First-principles data

CoCu<sub>2</sub>Al(11-20) slab (space group R3m, no. 160), 7.8 Å slab by PBEsol -> average nearest-neighbor distance ⟨d<sub>NN</sub>⟩ 2.396 Å, slab thickness between the outermost nuclei 6.952 Å, closest atom–atom distance 2.320 Å
Sc5Ir4In (space group P4/mmm), (101) surface, 9.2 Å film by r²SCAN -> average nearest-neighbor distance ⟨d<sub>NN</sub>⟩ 2.668 Å, slab thickness between the outermost nuclei 8.458 Å, closest atom–atom distance 2.524 Å
Ba<sub>2</sub>Cu<sub>2</sub>Cd<sub>2</sub>S<sub>5</sub>(100) slab (space group C2/m, no. 12), 19.9 Å slab by HSE06 -> average nearest-neighbor distance ⟨d<sub>NN</sub>⟩ 2.530 Å, slab thickness between the outermost nuclei 17.86 Å, closest atom–atom distance 2.294 Å
LaY<sub>2</sub>In(100) slab (space group I-4m2, no. 119), 9.5 Å slab by r²SCAN -> average nearest-neighbor distance ⟨d<sub>NN</sub>⟩ 3.275 Å, slab thickness between the outermost nuclei 7.785 Å, closest atom–atom distance 3.243 Å
K2HgSeTe (space group P21/m), (100) surface, 15.9 Å film by HSE06 -> average nearest-neighbor distance ⟨d<sub>NN</sub>⟩ 2.863 Å, slab thickness between the outermost nuclei 13.20 Å, closest atom–atom distance 2.517 Å
CaNiO<sub>3</sub>(11-20) slab (space group R-3c, no. 167), 10.6 Å slab by r²SCAN -> average nearest-neighbor distance ⟨d<sub>NN</sub>⟩ 1.916 Å, slab thickness between the outermost nuclei 9.883 Å, closest atom–atom distance 1.751 Å
Ru<sub>2</sub>CuAl<sub>3</sub>(100) slab (space group P4/nmm, no. 129), 8.5 Å slab by r²SCAN -> average nearest-neighbor distance ⟨d<sub>NN</sub>⟩ 2.514 Å, slab thickness between the outermost nuclei 6.429 Å, closest atom–atom distance 2.436 Å
TiAu3Zn2 (space group P4/mmm), (110) surface, 6.5 Å film by r²SCAN -> average nearest-neighbor distance ⟨d<sub>NN</sub>⟩ 2.706 Å, slab thickness between the outermost nuclei 4.613 Å, closest atom–atom distance 2.657 Å
WRu<sub>2</sub>Zn(110) slab (space group P4/mmm, no. 123), 4.3 Å slab by r²SCAN -> average nearest-neighbor distance ⟨d<sub>NN</sub>⟩ 2.511 Å, slab thickness between the outermost nuclei 2.504 Å, closest atom–atom distance 2.459 Å
Zr3NbC2N2 (space group P-6m2), (11-20) surface, 6.3 Å film by r²SCAN -> average nearest-neighbor distance ⟨d<sub>NN</sub>⟩ 2.138 Å, slab thickness between the outermost nuclei 4.841 Å, closest atom–atom distance 2.056 Å
WVO<sub>4</sub>(100) slab (space group Pmn2<sub>1</sub>, no. 31), 4.2 Å slab by r²SCAN -> average nearest-neighbor distance ⟨d<sub>NN</sub>⟩ 1.818 Å, slab thickness between the outermost nuclei 5.895 Å, closest atom–atom distance 1.702 Å
ordered Ta<sub>0.2</sub>Nb<sub>0.8</sub>Mn(101) slab (space group P4/mmm, no. 123), 11.9 Å slab by r²SCAN -> average nearest-neighbor distance ⟨d<sub>NN</sub>⟩ 2.526 Å, slab thickness between the outermost nuclei 11.12 Å, closest atom–atom distance 2.359 Å
TaCrAlC (space group P63mc), (10-10) surface, 10.3 Å film by r²SCAN -> average nearest-neighbor distance ⟨d<sub>NN</sub>⟩ 2.187 Å, slab thickness between the outermost nuclei 9.254 Å, closest atom–atom distance 1.957 Å
CsCrSe<sub>2</sub>(11-20) slab (space group R-3m, no. 166), 7.7 Å slab by r²SCAN -> average nearest-neighbor distance ⟨d<sub>NN</sub>⟩ 2.744 Å, slab thickness between the outermost nuclei 7.237 Å, closest atom–atom distance 2.411 Å
CaGa4 (space group I4/mmm), (100) surface, 13.0 Å film by r²SCAN -> average nearest-neighbor distance ⟨d<sub>NN</sub>⟩ 2.680 Å, slab thickness between the outermost nuclei 11.04 Å, closest atom–atom distance 2.437 Å
Ti<sub>2</sub>WCo<sub>3</sub>Ge<sub>3</sub>(010) slab (space group Amm2, no. 38), 5.2 Å slab by PBEsol -> average nearest-neighbor distance ⟨d<sub>NN</sub>⟩ 2.398 Å, slab thickness between the outermost nuclei 3.806 Å, closest atom–atom distance 2.287 Å
Ra<sub>2</sub>CaWO<sub>6</sub>(110) slab (space group Fm-3m, no. 225), 12.0 Å slab by r²SCAN -> average nearest-neighbor distance ⟨d<sub>NN</sub>⟩ 2.146 Å, slab thickness between the outermost nuclei 11.43 Å, closest atom–atom distance 1.814 Å
LiNbFeSn(110) slab (space group F-43m, no. 216), 6.5 Å slab by r²SCAN -> average nearest-neighbor distance ⟨d<sub>NN</sub>⟩ 2.615 Å, slab thickness between the outermost nuclei 6.925 Å, closest atom–atom distance 2.498 Å
BaZn<sub>3</sub>Ga(100) slab (space group I4mm, no. 107), 6.7 Å slab by r²SCAN -> average nearest-neighbor distance ⟨d<sub>NN</sub>⟩ 2.718 Å, slab thickness between the outermost nuclei 4.864 Å, closest atom–atom distance 2.485 Å
SnAsSe<sub>3</sub> (space group R3m, no. 160), freestanding sheet, 1 layer thick by r2SCAN+D3(BJ) -> average nearest-neighbor distance ⟨d<sub>NN</sub>⟩ 2.700 Å, separation of the outermost nuclei along the surface normal 6.620 Å, unit cell dimension a 3.843 Å
NbMo<sub>8</sub>(110) slab (space group I4/mmm, no. 139), 20.0 Å slab by r²SCAN -> average nearest-neighbor distance ⟨d<sub>NN</sub>⟩ 2.698 Å, slab thickness between the outermost nuclei 17.81 Å, closest atom–atom distance 2.661 Å
CrMn<sub>2</sub>C(110) slab (space group Cmcm, no. 63), 12.6 Å slab by PBEsol (remark: doubtful) -> average nearest-neighbor distance ⟨d<sub>NN</sub>⟩ 2.001 Å, slab thickness between the outermost nuclei 12.28 Å, closest atom–atom distance 1.963 Å
TaCo<sub>2</sub>Al(110) slab (space group Fm-3m, no. 225), 6.2 Å slab by r²SCAN -> average nearest-neighbor distance ⟨d<sub>NN</sub>⟩ 2.493 Å, slab thickness between the outermost nuclei 4.290 Å, closest atom–atom distance 2.451 Å
Sc<sub>2</sub>Zn<sub>3</sub>Al(10-10) slab (space group P6<sub>3</sub>/mmc, no. 194), 9.1 Å slab by r²SCAN -> average nearest-neighbor distance ⟨d<sub>NN</sub>⟩ 2.697 Å, slab thickness between the outermost nuclei 7.922 Å, closest atom–atom distance 2.464 Å
CaPdCuGa(11-20) slab (space group R3m, no. 160), 12.8 Å slab by r²SCAN -> average nearest-neighbor distance ⟨d<sub>NN</sub>⟩ 2.586 Å, slab thickness between the outermost nuclei 10.59 Å, closest atom–atom distance 2.461 Å
Pt<sub>6</sub>Ag<sub>5</sub>(100) slab (space group C2/m, no. 12), 14.7 Å slab by r²SCAN -> average nearest-neighbor distance ⟨d<sub>NN</sub>⟩ 2.735 Å, slab thickness between the outermost nuclei 13.69 Å, closest atom–atom distance 2.655 Å
MnFe2PtNi2 (space group P4mm), (110) surface, 5.6 Å film by PBEsol (remark: not the ground state) -> average nearest-neighbor distance ⟨d<sub>NN</sub>⟩ 2.447 Å, slab thickness between the outermost nuclei 4.234 Å, closest atom–atom distance 2.365 Å
BaIr(11-20) slab (space group R-3m, no. 166), 6.5 Å slab by PBEsol -> average nearest-neighbor distance ⟨d<sub>NN</sub>⟩ 2.792 Å, slab thickness between the outermost nuclei 4.696 Å, closest atom–atom distance 2.358 Å
Bi<sub>3</sub>Sb<sub>2</sub>Te<sub>2</sub>(100) slab (space group C2/m, no. 12), 14.4 Å slab by r²SCAN -> average nearest-neighbor distance ⟨d<sub>NN</sub>⟩ 3.009 Å, slab thickness between the outermost nuclei 12.41 Å, closest atom–atom distance 2.917 Å
Pr<sub>2</sub>Pt<sub>2</sub>In(100) slab (space group P4/mbm, no. 127), 3.9 Å slab by PBEsol -> average nearest-neighbor distance ⟨d<sub>NN</sub>⟩ 2.647 Å, slab thickness between the outermost nuclei 3.195 Å, closest atom–atom distance 2.560 Å
Ga<sub>6</sub>Sn(100) slab (space group P4/nbm, no. 125), 8.6 Å slab by r²SCAN -> average nearest-neighbor distance ⟨d<sub>NN</sub>⟩ 2.650 Å, slab thickness between the outermost nuclei 6.968 Å, closest atom–atom distance 2.554 Å
In<sub>3</sub>Ga<sub>2</sub>PAs<sub>4</sub>(010) slab (space group Cm, no. 8), 6.2 Å slab by HSE06 -> average nearest-neighbor distance ⟨d<sub>NN</sub>⟩ 2.474 Å, slab thickness between the outermost nuclei 4.775 Å, closest atom–atom distance 2.323 Å